Computed values

Crystal  Space group  Case  Method  Remark  Result
ordered Cd$_{0.5}$Zn$_{0.5}$Te  P3m1, No. 156  -  PBEsol+U  -  lowest zone-center optical phonon frequency (negative if imaginary) 31.49 cm⁻¹
Ir$_2$CoSi$_6$  I4/mmm, No. 139  -  PBE  -  compression modulus 174 GPa
BaSrOS  R3m  -  PBE  -  C$_{13}$ 34.22 GPa; C$_{33}$ 98.91 GPa; C$_{44}$ 32.47 GPa; Poisson's ratio (Voigt–Reuss–Hill average) 0.321; polycrystalline longitudinal elastic wave velocity v$_l$ 4.278 km/s; polycrystalline transverse sound velocity 2.196 km/s
AlB$_2$N$_3$  Cmc2$_1$, No. 36  at 16 GPa  r2SCAN  -  maximum first-shell bond length around aluminum 1.835 Å; volume change -4.867 %
vacancy-ordered double perovskite HfCs$_2$I$_6$  -  +3% biaxial strain parallel to (110)  r2SCAN  without LO-TO splitting  top zone-centre optical mode 151 cm⁻¹
Zr$_2$HfS$_6$  P$\bar{3}$m1, No. 164  -1.5% biaxial strain parallel to (0001)  PET-OMat-S+D3(BJ) (machine-learned potential)  -  energy difference ΔE with respect to the unstrained lattice 6.578 meV per atom; mean biaxial stress (tension positive) -3.719 GPa
Zn$_5$CdTe$_6$  P3m1, No. 156  -  PET-OMAD-S (machine-learned potential)  -  compression modulus 46 GPa
LaSi$_2$TaO$_8$  I$\bar{4}$m2, No. 119  -  r2SCAN  doubtful  electron effective mass m* 2.41 m0
MoZrCrN3  P3m1  on the lattice of HfZrCrN3  AM05  -  density of states within about 0.4 eV of the Fermi energy 0.506 states/eV per atom; largest on-site spin moment 2.552 μB
GeIn$_2$S$_2$Te$_2$  -  sheet  PBE  doubtful  electron work function 5.39 eV
KMgP  P4/nmm  -  PET-OMat-S (machine-learned potential)  -  C$_{44}$ 15.31 GPa; Poisson's ratio (Voigt–Reuss–Hill average) 0.219; polycrystalline longitudinal elastic wave velocity v$_l$ 5.248 km/s; polycrystalline transverse sound velocity 3.147 km/s; elastic Debye temperature θ$_D$ 352.6 K
Sr$_6$N$_2$PSb  P4/mmm, No. 123  -  PBEsol  doubtful: the gap is so narrow that the bands may be inverted  electron effective mass m* 0.21 m0
Al$_2$GaInP$_4$  R3m, No. 160  -  PBEsol  -  lowest zone-center optical phonon frequency (negative if imaginary) 51.41 cm⁻¹
ordered Cd$_{0.25}$Zn$_{0.75}$O  Cm, No. 8  +1% uniaxial deformation along [100]  PBE  -  electron effective mass m* 0.08 m0
NiCoGe$_2$  Pmm2, No. 25  at the lattice parameters of CoNiSn$_2$  r2SCAN  -  density of states within about 0.2 eV of the Fermi energy 0.307 states/eV per atom; average v$_F$ 4.218 10⁵ m/s; spin polarization ratio near the Fermi energy 50.35 %; largest on-site spin moment 1.594 μB
SnCrNaO$_4$  Imma, No. 74  -  PBE+U  -  lattice parameter a 6.246 Å; cell length b 6.450 Å; c lattice constant 8.924 Å